Formula & Symmetry & System & Method & CBM effective mass [m_e] \\
\hline
TiSi6C7 & R3m, #160 & +1.5% [0001] uniaxial strain, lateral dimensions fixed & PBEsol & 1.18 \\
Y3GaN4 & P-43m, #215 & - & r2SCAN & 0.28 \\